ordered PtAl0.25Ga0.75 (Im-3m, No. 229) by rSCAN (remark: doubtful: it includes the strain energy of another functional's geometry) → energy of mixing from PtAl and PtGa in the Pm-3m structure 11.68 meV/atom
ordered PtAl0.75Ga0.25 (Im-3m, No. 229) by HSE06 (remark: doubtful: the cell and its end members may not have kept one structure) → energy of mixing from PtAl and PtGa in the Pm-3m structure 4.930 meV/atom